Computed values

We ran GGA-PBEsol on Ti4Ir2Ru (P-1) and found that its energy of mixing ΔE_mix (reference states: Ti4Ir3 and Ti4Ru3, both in space group R-3) is -38.88 meV per atom.